Simulation summary

Compound & Symmetry & Case & Method & Computed energy band gap [eV] \\
\hline
Al4Te2SeS & P3m1 & on the lattice of Ga4Te2SeS & GW (G0W0 from PBE) & 1.40 \\